r2SCAN predicts that an atomically thin sheet of ordered W<sub>0.5</sub>Mo<sub>0.5</sub>Te<sub>2</sub> in Cm (4 layers) (remark: doubtful) has an electron affinity χ of 4.0 eV. PBEsol predicts that the (11-20) ordered InAs<sub>0.5</sub>P<sub>0.5</sub> surface in P3m1 (4.2 Å film) has an electron affinity χ of 3.6 eV. r2SCAN gives an atomically thin sheet of HfSn<sub>3</sub>Se<sub>2</sub>S<sub>6</sub> an electron affinity χ of 5.8 eV. r2SCAN predicts that the (11-20) wurtzite AlP surface in P6<sub>3</sub>mc (17.4 Å film) has an electron affinity χ of 3.7 eV. PBEsol gives the (10-10) In<sub>6</sub>As<sub>3</sub>SbP<sub>2</sub> surface in P31m (6.4 Å film) an electron affinity χ of 4.3 eV. PBEsol predicts that the (100) polar orthorhombic ZrO<sub>2</sub> surface (7.9 Å film) has an electron affinity χ of 3.8 eV. Measurements on ZrO2 (phase not stated) find an electron affinity of 2.4 eV. RPBE+D3 predicts that the (10-10) wurtzite CdTe surface (15.9 Å film) has an electron affinity χ of 3.9 eV. Experiment gives CdTe (cubic, F-43m) an electron affinity of 4.28 eV. revTPSS gives a (100)-cut slab of MgSiO<sub>3</sub> (about 10 Å thick (on the ordered crystal's own axes), with Sn for the outermost Si) an electron affinity χ of 3.8 eV. HSE06 predicts that a sheet of WTe2 has an electron affinity χ of 3.3 eV. r²SCAN+rVV10 predicts that an atomically thin sheet of Bi<sub>3</sub>SbSeTe<sub>5</sub> in Cm (1 layer) (remark: doubtful) has an electron affinity χ of 4.5 eV. PBE+D3(BJ) gives the (100) surface of BaLa2Cl8 in C2/m (12.6 Å film) an electron affinity χ of 3.3 eV. PBE gives the (10-10) surface of Cd6Te5Se in P31m (20.8 Å film) an electron affinity χ of 4.3 eV. HSE03 predicts that the (101) surface of α-cristobalite-like CO2 in P41212 (9.9 Å film) has an electron affinity χ of 4.2 eV. PBEsol predicts that the (010) In<sub>2</sub>AlAs<sub>2</sub>Sb surface in Imm2 (4.3 Å film) has an electron affinity χ of 3.8 eV. PBEsol gives the (10-10) wurtzite ZnSe surface in P6<sub>3</sub>mc (6.9 Å film) an electron affinity χ of 3.8 eV. In the lab, ZnSe (cubic, F-43m) shows an electron affinity of 4.09 eV. HSE06@PBE predicts that a (11-20)-cut slab of ordered Cd<sub>0.5</sub>Hg<sub>0.5</sub>S (about 8 Å thick ({110} on the underlying cubic axes), with Se for the outermost S) has an electron affinity χ of 4.3 eV.